Relaxed structures from a DFT study of these cases:
- H2 adsorbed on amorphous SiO2 with 4.1 OH per nm², carrying the product of O-H* + CoCp(CO)2 → O-Co(CO)2* + CpH
- the reaction Co(CO)2* + H2 → CoH(CO)2* + H* (with that H on an atom that held the fragment) on amorphous SiO2 with 4.1 OH per nm², carrying the product of O-H* + CoCp(CO)2 → O-Co(CO)2* + CpH
- the reaction Co(CO)2* + H2 → Co(CO)(H2)* + CO on amorphous SiO2 with 4.1 OH per nm², carrying the product of O-H* + CoCp(CO)2 → O-Co(CO)2* + CpH

They can include metastable forms and reference structures, such as a clean host or a free molecule. Learned potentials proposed many of the starting structures, and made any amorphous part.

A slab (CCoH13O61Si29, net moment 2 μB), relaxed in r2SCAN+rVV10 with the first 34 atoms held:
105
Lattice="12.0481 0 0 -0.1842 12.0409 0 0 0 27.5" pbc="T T F"
H 6.495 8.504 6
H 1.397 2.37 6.221
H 5.891 4.253 6.189
H 11.44 11.547 6.236
O 0.269 11.59 6.618
O 0.771 2.226 6.933
O 8.161 3.645 7.092
H 10.634 4.226 7.212
Si 6.606 3.958 7.436
Si 6.571 8.685 7.449
Si 0.771 0.764 7.654
O 7.192 10.182 7.744
H 2.94 4.14 7.884
Si 9.444 3.98 8.027
O 5.941 2.668 8.148
O 7.549 7.546 8.092
O 5.076 8.57 8.086
O 2.237 0.405 8.21
O 6.488 5.182 8.481
O 9.145 0.083 8.704
O 11.695 0.874 8.784
O 9.067 5.368 8.81
O 3.884 10.753 8.875
O 9.703 2.679 8.951
Si 7.654 6.183 8.968
Si 7.948 10.878 9
Si 3.326 0.06 9.346
Si 10.2 1.178 9.301
Si 4.285 9.267 9.312
O 8.806 9.659 9.647
O 2.968 8.441 9.835
O 6.863 11.426 10.101
O 5.329 9.28 10.562
O 2.308 11.819 10.685
Si 3.018 4.294 9.329
O 3.028 5.891 9.445
O 4.473 1.163 9.661
Si 5.369 2.514 9.672
O 4.384 3.744 9.99
O 1.808 3.6 10.16
O 7.327 6.409 10.542
Si 2.856 7.014 10.561
O 6.529 2.629 10.816
O 10.351 1.088 10.902
Si 9.196 9.478 11.216
O 1.408 6.767 11.252
O 10.685 9.99 11.504
O 11.731 3.262 11.559
O 4.134 7.026 11.573
Si 1.298 3.305 11.671
O 8.999 7.963 11.712
Si 7.105 11.494 11.705
O 9.047 3.179 11.777
Si 10.45 2.351 11.919
Si 4.953 8.402 11.908
O 7.964 0.865 12.03
Si 7.61 2.437 12.018
Si 7.651 7.093 11.963
Si 2.011 0.276 12.142
O 8.178 10.366 12.104
O 1.952 1.91 12.22
O 0.337 11.774 12.366
O 6.403 8.006 12.481
O 1.683 4.565 12.652
Si 1.174 6.118 12.723
O 5.855 11.335 12.721
O 3.962 9.255 12.848
Si 11.436 10.563 12.814
O 7.929 6.098 13.207
O 11.702 6.149 13.31
O 2.756 11.614 13.273
O 10.713 1.812 13.412
O 0.229 9.301 13.372
O 7.152 2.767 13.532
O 1.962 7.17 13.687
O 10.394 11.215 13.891
Si 3.363 10.267 13.96
Si 1.174 8.433 14.369
Si 5.927 11.326 14.374
Si 10.286 0.677 14.479
H 8.023 10.586 14.626
Si 8.206 6.614 14.737
O 8.717 0.869 14.781
Si 11.187 6.582 14.809
O 9.715 7.217 14.758
O 6.186 0.781 14.93
Si 7.403 1.86 14.901
O 2.284 9.478 14.888
O 7.127 10.337 14.878
O 4.566 10.684 14.935
H 7.075 8.57 15.093
O 7.123 7.624 15.324
O 0.163 7.706 15.418
O 4.074 5.679 15.46
O 11.059 5.254 15.747
O 11.173 0.874 15.821
H 11.78 4.62 15.757
H 8.908 4.753 15.804
O 8.142 5.342 15.765
C 5.022 5.168 15.855
O 7.484 2.75 16.193
Co 6.467 4.296 16.426
H 10.701 1.076 16.63
H 6.335 5.279 17.859
H 6.69 4.619 18.13

A slab (C2CoH11O62Si29), relaxed in r2SCAN+rVV10 with the first 34 atoms held:
105
Lattice="12.0481 0 0 -0.1842 12.0409 0 0 0 27.5" pbc="T T F"
H 6.495 8.504 6
H 1.397 2.37 6.221
H 5.891 4.253 6.189
H 11.44 11.547 6.236
O 0.269 11.59 6.618
O 0.771 2.226 6.933
O 8.161 3.645 7.092
H 10.634 4.226 7.212
Si 6.606 3.958 7.436
Si 6.571 8.685 7.449
Si 0.771 0.764 7.654
O 7.192 10.182 7.744
H 2.94 4.14 7.884
Si 9.444 3.98 8.027
O 5.941 2.668 8.148
O 7.549 7.546 8.092
O 5.076 8.57 8.086
O 2.237 0.405 8.21
O 6.488 5.182 8.481
O 9.145 0.083 8.704
O 11.695 0.874 8.784
O 9.067 5.368 8.81
O 3.884 10.753 8.875
O 9.703 2.679 8.951
Si 7.654 6.183 8.968
Si 7.948 10.878 9
Si 3.326 0.06 9.346
Si 10.2 1.178 9.301
Si 4.285 9.267 9.312
O 8.806 9.659 9.647
O 2.968 8.441 9.835
O 6.863 11.426 10.101
O 5.329 9.28 10.562
O 2.308 11.819 10.685
Si 3.024 4.296 9.329
O 3.026 5.892 9.456
O 4.47 1.165 9.66
Si 5.368 2.512 9.667
O 4.393 3.748 9.989
O 1.819 3.592 10.156
O 7.331 6.409 10.542
Si 2.85 7.018 10.569
O 6.541 2.617 10.794
O 10.368 1.098 10.9
Si 9.189 9.479 11.22
O 1.401 6.773 11.262
O 11.74 3.286 11.541
O 10.673 9.999 11.519
O 4.126 7.034 11.584
O 9.057 3.192 11.748
Si 1.307 3.308 11.668
O 9.003 7.963 11.718
Si 7.108 11.503 11.706
Si 10.463 2.373 11.902
Si 4.957 8.405 11.913
O 7.998 0.865 12.01
Si 7.629 2.434 11.984
Si 7.656 7.089 11.965
Si 2.007 0.275 12.143
O 8.159 10.355 12.105
O 1.946 1.91 12.219
O 0.333 11.773 12.375
O 6.405 7.997 12.481
O 1.701 4.568 12.647
Si 1.173 6.115 12.732
O 5.861 11.387 12.732
Si 11.423 10.571 12.83
O 3.987 9.267 12.865
O 7.939 6.087 13.202
O 11.71 6.123 13.338
O 2.755 11.613 13.27
O 10.725 1.849 13.399
O 0.207 9.309 13.401
O 7.156 2.765 13.489
O 1.96 7.171 13.696
O 10.372 11.235 13.897
Si 3.369 10.277 13.969
Si 1.166 8.432 14.381
Si 5.933 11.365 14.386
Si 10.317 0.72 14.471
H 8.029 10.63 14.621
Si 8.185 6.568 14.746
O 8.752 0.925 14.804
Si 7.43 1.903 14.876
Si 11.229 6.506 14.866
O 9.72 7.055 14.859
O 2.285 9.48 14.886
O 7.135 10.371 14.874
O 4.567 10.726 14.94
O 6.22 0.817 14.96
H 7.127 8.591 15.071
O 7.159 7.647 15.307
O 0.16 7.697 15.43
O 11.274 0.991 15.746
H 8.535 4.521 15.776
O 11.193 5.191 15.809
O 7.925 5.282 15.751
H 11.935 4.586 15.856
O 7.513 2.895 16.106
Co 6.277 4.298 16.141
C 5.193 5.636 16.123
O 4.393 6.455 16.094
H 11.171 0.463 16.539
C 4.939 3.31 16.485
O 4.023 2.663 16.718

A slab (CCoH13O61Si29), relaxed in r2SCAN+rVV10 with the first 34 atoms held:
105
Lattice="12.0481 0 0 -0.1842 12.0409 0 0 0 27.5" pbc="T T F"
H 6.495 8.504 6
H 1.397 2.37 6.221
H 5.891 4.253 6.189
H 11.44 11.547 6.236
O 0.269 11.59 6.618
O 0.771 2.226 6.933
O 8.161 3.645 7.092
H 10.634 4.226 7.212
Si 6.606 3.958 7.436
Si 6.571 8.685 7.449
Si 0.771 0.764 7.654
O 7.192 10.182 7.744
H 2.94 4.14 7.884
Si 9.444 3.98 8.027
O 5.941 2.668 8.148
O 7.549 7.546 8.092
O 5.076 8.57 8.086
O 2.237 0.405 8.21
O 6.488 5.182 8.481
O 9.145 0.083 8.704
O 11.695 0.874 8.784
O 9.067 5.368 8.81
O 3.884 10.753 8.875
O 9.703 2.679 8.951
Si 7.654 6.183 8.968
Si 7.948 10.878 9
Si 3.326 0.06 9.346
Si 10.2 1.178 9.301
Si 4.285 9.267 9.312
O 8.806 9.659 9.647
O 2.968 8.441 9.835
O 6.863 11.426 10.101
O 5.329 9.28 10.562
O 2.308 11.819 10.685
Si 3.017 4.295 9.331
O 3.02 5.891 9.461
O 4.471 1.164 9.661
Si 5.366 2.514 9.667
O 4.386 3.746 9.989
O 1.81 3.595 10.159
O 7.329 6.412 10.541
Si 2.849 7.02 10.572
O 6.539 2.627 10.793
O 10.365 1.094 10.9
Si 9.193 9.479 11.218
O 1.404 6.78 11.273
O 10.681 9.993 11.503
O 11.738 3.274 11.564
O 4.126 7.036 11.585
Si 1.306 3.309 11.674
O 9.003 7.963 11.721
Si 7.11 11.501 11.707
O 9.058 3.188 11.763
Si 10.46 2.358 11.916
Si 4.958 8.406 11.913
O 7.993 0.868 12.002
Si 7.625 2.436 11.985
Si 7.655 7.091 11.963
Si 2.011 0.279 12.141
O 8.169 10.36 12.104
O 1.955 1.913 12.222
O 0.335 11.778 12.361
O 6.406 8.001 12.483
O 1.7 4.57 12.651
Si 1.174 6.117 12.74
O 5.869 11.383 12.742
Si 11.441 10.563 12.809
O 3.985 9.27 12.861
O 7.931 6.082 13.196
O 11.709 6.134 13.342
O 2.756 11.619 13.27
O 10.712 1.819 13.41
O 0.24 9.302 13.361
O 7.145 2.76 13.491
O 1.965 7.161 13.713
O 10.4 11.212 13.889
Si 3.368 10.28 13.966
Si 1.173 8.438 14.374
Si 5.931 11.363 14.396
Si 10.299 0.675 14.474
Si 8.173 6.55 14.743
H 8.022 10.656 14.732
O 8.728 0.887 14.772
Si 7.426 1.891 14.871
Si 11.235 6.522 14.871
O 9.713 7.02 14.864
O 2.288 9.484 14.886
O 7.119 10.364 14.903
O 4.561 10.728 14.942
O 6.206 0.818 14.971
H 7.121 8.572 15.088
O 7.15 7.625 15.315
O 0.149 7.73 15.421
H 8.525 4.479 15.717
O 7.929 5.253 15.737
O 11.185 0.801 15.82
O 11.264 5.216 15.834
H 0.058 4.804 16.039
O 7.574 2.869 16.105
H 5.193 3.319 16.105
Co 6.335 4.263 16.213
C 5.202 5.55 16.264
O 4.374 6.344 16.284
H 10.864 1.384 16.511
H 5.404 3.442 17.03

A slab (CCoH13O61Si29), relaxed in r2SCAN+rVV10 with the first 34 atoms held:
105
Lattice="12.0481 0 0 -0.1842 12.0409 0 0 0 27.5" pbc="T T F"
H 6.495 8.504 6
H 1.397 2.37 6.221
H 5.891 4.253 6.189
H 11.44 11.547 6.236
O 0.269 11.59 6.618
O 0.771 2.226 6.933
O 8.161 3.645 7.092
H 10.634 4.226 7.212
Si 6.606 3.958 7.436
Si 6.571 8.685 7.449
Si 0.771 0.764 7.654
O 7.192 10.182 7.744
H 2.94 4.14 7.884
Si 9.444 3.98 8.027
O 5.941 2.668 8.148
O 7.549 7.546 8.092
O 5.076 8.57 8.086
O 2.237 0.405 8.21
O 6.488 5.182 8.481
O 9.145 0.083 8.704
O 11.695 0.874 8.784
O 9.067 5.368 8.81
O 3.884 10.753 8.875
O 9.703 2.679 8.951
Si 7.654 6.183 8.968
Si 7.948 10.878 9
Si 3.326 0.06 9.346
Si 10.2 1.178 9.301
Si 4.285 9.267 9.312
O 8.806 9.659 9.647
O 2.968 8.441 9.835
O 6.863 11.426 10.101
O 5.329 9.28 10.562
O 2.308 11.819 10.685
Si 3.016 4.295 9.331
O 3.015 5.891 9.463
O 4.471 1.164 9.661
Si 5.366 2.515 9.667
O 4.385 3.747 9.988
O 1.808 3.593 10.158
O 7.33 6.414 10.54
Si 2.849 7.021 10.574
O 6.537 2.628 10.796
O 10.365 1.095 10.9
Si 9.194 9.479 11.217
O 1.404 6.783 11.277
O 10.683 9.993 11.5
O 11.738 3.274 11.564
O 4.128 7.035 11.585
Si 1.305 3.309 11.674
O 9.004 7.964 11.723
Si 7.111 11.501 11.707
O 9.057 3.189 11.76
Si 10.459 2.359 11.915
Si 4.958 8.407 11.913
O 7.991 0.868 12.002
Si 7.625 2.437 11.986
Si 7.656 7.092 11.964
Si 2.011 0.281 12.14
O 8.171 10.361 12.103
O 1.956 1.914 12.222
O 0.335 11.781 12.36
O 6.406 8.002 12.483
O 1.7 4.571 12.649
Si 1.175 6.117 12.743
O 5.871 11.379 12.742
Si 11.443 10.562 12.806
O 3.985 9.27 12.862
O 7.932 6.08 13.193
O 11.71 6.134 13.347
O 2.756 11.621 13.27
O 10.709 1.819 13.41
O 0.246 9.302 13.352
O 7.15 2.758 13.495
O 1.964 7.16 13.719
O 10.401 11.207 13.887
Si 3.368 10.282 13.966
Si 1.174 8.442 14.372
Si 5.933 11.359 14.397
Si 10.304 0.669 14.471
Si 8.171 6.535 14.744
H 8.023 10.656 14.741
O 8.733 0.881 14.774
Si 7.431 1.884 14.871
Si 11.248 6.517 14.881
O 9.715 6.98 14.879
O 2.288 9.488 14.886
O 7.121 10.359 14.902
O 4.562 10.727 14.942
O 6.209 0.814 14.971
H 7.127 8.563 15.085
O 7.156 7.618 15.317
O 0.146 7.742 15.422
H 8.485 4.449 15.707
O 7.904 5.236 15.729
O 11.2 0.784 15.812
O 11.328 5.219 15.852
O 7.575 2.861 16.107
H 5.192 3.283 16.128
Co 6.32 4.242 16.223
H 0.14 4.928 16.163
O 4.323 6.288 16.248
C 5.169 5.512 16.256
H 10.954 1.448 16.459
H 5.403 3.417 17.051
